We ran optB88-vdW on rev-vdW-DF2 geometries on an ordered monolayer of the phosphonic acid C12H24F3O3P (R-PO(OH)2 → RPO3H* + ½ H2, R = 12,12,12-trifluorododecyl) on (110) face of bare tungsten (remark: this kind of calculation missed its lab check) and found that its packing density with the lowest energy per molecule (out of 3.54, 4.04 and 4.72) is 4.72 molecules/nm².
We ran ωB97M-V//r2SCAN+rVV10 on the ligand transfer F* + SiHCl(CH3)2 → Cl* + SiHF(CH3)2, which hands Cl to a top Zr atom (originally bonded to 5 F and 3 O) on fluorinated monoclinic ZrO2(-111), with 18.0 F per nm² (1.33 nm² cell) (remark: r2SCAN+rVV10 missed its lab check on barriers; a lower path may exist; the starting site has a lower form; the surface is metastable, as it has a lower form) and found that its activation barrier (from the adsorbed state) is 1.58 eV, its transition-state energy (relative to the separated reactants) is 0.90 eV and its reverse barrier (from the adsorbed products) is 0.56 eV.
We ran one-shot HSE06 on r2SCAN+rVV10 orbitals and geometries on a free-standing (110)-cut membrane of rutile-structured TiO₂ (P42/mnm) comprising 4 cationic layers (2×1 supercell, 2 HF adsorbed on each surface per 38 Å² cell) (remark: this method missed its lab check; sensitive to the arrangement of H; the k-mesh can miss a band edge) and found that its ionisation energy (from the bulk band edge, mean of both faces) is 7.87 eV.
When gaseous WPhCl5 (name: pentachloro(phenyl)tungsten) is calculated with ωB97M-V//ωB97X-D3(BJ) (remark: not checked against measurements; far from the other functionals), the vertical electron affinity is 3.97 eV, the adiabatic electron affinity is 4.24 eV and the anion vertical detachment energy is 4.41 eV.
We ran HSE06 ΔSCF on r2SCAN geometries on the O atom (of those within 4 Å) whose 1s level changes most at interstitial H (charge -1) in a-In–Ga–Zn–O with cation ratio In:Ga:Zn = 3:1:2 (remark: not checked against measurements; a learned potential made the glass; some sites aren't minima in HSE06; some sites include a lasting rearrangement of the glass; most sites probably have a lower form) and found that its scatter (1σ) of the core-level O 1s binding-energy shift (over 22 sites) is 0.33 eV.
We ran r2SCAN on r2SCAN+rVV10 geometries on substitutional Al on the Hf site with a paired O vacancy at the 180° domain boundary on the (010) plane in polar Pca2₁ HfO₂ (tetragonal mode unflipped at the wall, zero polar-layer shift, total defect charge +1, sites (0, 0, 0) and (-0.25, -0.25, 0.25) of the nonpolar prototype cell, 3-fold O site, areal pair density 1/(53 Å²)) (remark: not checked against measurements; the wall slides freely from some places; the wall is held partway through a step, so it depends on the defects' spacing; uncorrected for its images' field, which can attract the wall) and found that its binding energy to the wall (positive if they attract) is 1.086 eV.
When a full inhibitor layer of (dimethylamino)trimethylsilane (bound by SiMe3(NMe2) → SiC5H14N* + ½ H2) on bare copper(110) (lateral cell area 1.08 nm², 1.9 molecules per square nanometre) is calculated with r2SCAN+rVV10, the diameter of the widest opening once the most weakly held molecule is removed is 6.5 Å, the fraction of the surface covered by the molecules' van der Waals spheres is 0.78, the diameter of the widest opening is 2.9 Å and the mean height of the molecules' top atoms above the surface is 5.2 Å.
We ran HSE06 on r2SCAN geometries on Si diffusing by the vacancy mechanism in niobium nitride (NbN) [P6̄m2] (occupying the N lattice site, associated with a missing N atom) (remark: not checked against measurements; a hybrid on so coarse a k-mesh is unreliable in a metal; activation energies built on it missed their lab check) and found that its migration barrier (within the (001) plane) is 4.10 eV.
When the reaction MoF6 → MoF5* + F* at a full inhibitor layer of acetic acid (bound by AcOH + OH* → C2H3O2* + H2O; 3.4 per nm²) on amorphous SiO₂ film surface with an areal OH density of 4.1/nm² (1.45 nm² surface unit cell) is calculated with r2SCAN+rVV10 (remark: not checked against measurements; one patch of a glass that a learned potential made; the slab has a lower form), the reaction energy (from the separated reactants to the adsorbed products) is -0.18 eV.
When adsorbed N₂H₄ on bare Mo(110) (not dissociated, surface concentration 0.89E14 cm-2) is calculated with r2SCAN+rVV10, the net Bader charge on the adsorbate is 0.05 e and the work function change on adsorption is -1.13 eV.
When one Mn atom on free-standing graphene with a single C vacancy whose 3 rim atoms are replaced by N is calculated with rev-vdW-DF2 on r2SCAN+rVV10 geometries (remark: not checked against measurements; assumes that the spin changes freely; leaving the opening costs more), the barrier to pass through the sheet from where it lands is 1.78 eV.
We ran HSE06 ΔSCF on r2SCAN geometries on an In atom (with a share of the trapped electrons; neighbours O at 2.11, 2.20, 2.27 and 2.41 Å; nearest metal In at 2.93 Å; 3.32 Å from the defect) at interstitial H (charge -1; as a hydroxyl; nearest metals Ga at 2.5 Å, In at 2.6 Å, Ga at 2.8 Å, In at 3.2 Å and In at 3.3 Å) in amorphous indium-gallium oxide (1:1 In:Ga) (remark: not checked against measurements; a learned potential made the glass; metals trap two of the electrons, and in HSE06 such forms are almost never as stable as charge +1; without the cell's charged background, about 0.2 eV higher per unit of positive charge) and found that its core-level In 3d binding-energy shift (relative to its element's mean in the defect-free film) is -0.33 eV.
When CH₃C(O)CC(CH₃)O(a) → CH₃CCC(CH₃)O(a) + O(a) on RhAl(110)-Al/Rh is calculated with rev-vdW-DF2 (remark: not checked against measurements), the reaction energy (each species adsorbed separately) is -0.23 eV.
When the conversion of adsorbed Ta(CH₃)₃Cl₂ and adsorbed AlH(CH₃)₂ into adsorbed Ta(CH₃)₃Cl and adsorbed AlH(CH₃)₂Cl on Al-terminated Al₃Ta(110) is calculated with harmonic transition-state theory on rev-vdW-DF2 (remark: this method missed its lab check on barriers; an adsorbed state has a lower form, perhaps behind a barrier; DFT didn't follow the whole path), the log10 of the forward rate constant in s⁻¹ (200 °C, per site at unit coverages) is 6.0, the log10 of the forward rate constant in s⁻¹ (300 °C, per site at unit coverages) is 7.1 and the log10 of the forward rate constant in s⁻¹ (400 °C, per site at unit coverages) is 7.9.
We ran r2SCAN-D4//ωB97X-D3(BJ) on gaseous WS3 (name: tungsten trisulfide) (remark: not checked against measurements) and found that its vertical ionization energy is 8.76 eV, its adiabatic ionization energy is 8.63 eV, its vertical electron affinity is 3.31 eV and its adiabatic electron affinity is 3.66 eV.
When initially bare a-Al₂O₃ after replacement of 2.7 O/nm² with Cl (2 Cl per O replaced) (surface unit cell of 1.11 nm²) is calculated with r2SCAN+rVV10 (remark: a rebuilt layer, which a real surface needn't reach; one patch of a glass that a learned potential made), the mean Bader charge (added Cl bonded to 1 Al) is -0.82 e and the mean Cl-Al bond length (added Cl bonded to 1 Al) is 2.116 Å.